With hybrid DFT (HSE06), we obtain for Na2MgCuH5 (Cmc21) a calculated smallest direct gap of 4.12 eV and a calculated band gap including spin-orbit coupling of 3.70 eV.